With rev-vdW-DF2, we obtain for CHCCCHCO/Ir(100) a minimum adsorbate–surface C–Ir distance of 2.06 Å, a C–H bond distance in the adsorbate of 1.10 Å, a longest C-C bond length in the adsorbate of 1.48 Å and a C–O bond distance in the adsorbate of 1.22 Å.